Co20Al3B6 [Fm-3m] / PBEsol / enthalpy of formation: -0.3 eV/atom
tetragonal rubidium potassium zirconium chloride RbKZrCl6 [I-4] / MACE-MPA-0+D3(BJ) (machine-learned potential) / enthalpy of formation: -2.2 eV/atom
rhombohedral Pt3Ag2 intermetallic [R-3m] / PBEsol / enthalpy of formation: 0.0 eV/atom
trigonal magnesium lanthanum copper phosphide MgLaCuP2 [P3m1] / r²SCAN / enthalpy of formation: -1.1 eV/atom
orthorhombic strontium magnesium oxide SrMg2O3 [Immm] / MACE-MPA-0 (machine-learned potential) / enthalpy of formation: -2.8 eV/atom
hexagonal hafnium gallium antimonide Hf6GaSb2 [P-62m] / MACE-MPA-0 (machine-learned potential) / enthalpy of formation: -0.5 eV/atom
orthorhombic ordered Sc2LiAl1.5Ga0.5 [Amm2] / PET-OMAD-S (machine-learned potential) / enthalpy of formation: -0.3 eV/atom
monoclinic CoHf2RuSi4Zr2 [Cm] / mBEEF (remark: doubtful: it includes the strain energy of another functional's geometry) / enthalpy of formation: -0.9 eV/atom